Calculated properties

Compound  Symmetry  Functional  Electronic density of states at the Fermi level N(E_F) [per eV per atom]
Ba3Pd3Sn  Cmcm  r2SCAN  0.60